DFT results

When a surface Hf atom (bonded to 7 O; 1.9 Å below the surface's top heavy atom; one of 3 alike) of OH-terminated m-HfO₂(1̄11) (terminal OH: 2.3 nm⁻², bridging OH: 2.3 nm⁻²) is calculated with HSE06 ΔSCF on r2SCAN+rVV10 geometries (remark: its lab check passed, but had no case like this; less sure for a transition metal in a compound), the Hf 4f7/2 BE shift from the substrate signal is -0.05 eV.